Computed values

Calculations on rhombohedral NaH$_3$F$_4$ [R$\bar{3}$c] with r²SCAN shifted to the HSE06 gap yield a threshold energy for direct absorption of 1 per micrometer of 10.01 eV, a calculated absorption threshold measured from the band-gap energy of 0.40 eV, a threshold energy for direct absorption of 10 per micrometer of 10.51 eV, an optical absorption coefficient for vertical transitions at a wavelength of 589 nm of 0.00 per μm and an ideal solar cell efficiency η (thickness L = 0.5 μm, direct absorption) of 0.0 %.